Simulation summary

* MgO [Fm-3m], Hf on Mg's site, charge +1, spin 1/2, about D4h symmetry, nucleus: Mg with 6 O at 2.08 to 2.14 Å, 3.02 Å from the atom with the most spin, mean of 4 alike: HSE06 (remark: the isotropic part lacks core polarization) ²⁵Mg HFC principal component Aii (smallest in magnitude) 0.33 MHz, ²⁵Mg A-tensor eigenvalue ranked second by absolute value 0.89 MHz, largest-magnitude principal value of the ²⁵Mg hyperfine tensor 0.90 MHz